Simulation summary

| compound | system | method | remark | infrared intensity per cell of a single line as high as the gain peak [km/mol] |
|---|---|---|---|---|
| α-cristobalite SiO2(101) surface with 4.9 single silanol groups per nm² | gain peak (mostly the symmetric C-H stretch of CH3 bonded to C) in the infrared difference spectrum (after less before, reacting groups only, field normal to the surface, 20 cm-1 line width) of the step O-SiMe3* + [AlMe2(OiPr)]2 → O-Al2Me3(OiPr)2* + SiMe4 (earlier: SiMe3(NMe2) binds at O-H and loses NMe2 as HNMe2), 1.6 nm² supercell | r²SCAN+rVV10 | not checked against measurements; the product may have lower forms | 16 |